Simulation summary

wurtzite beryllia (P6$_{3}$mc, hexagonal), potassium-on-beryllium substitution / r2SCAN / Bader charge of the K atom (defect charge -1) 0.73 e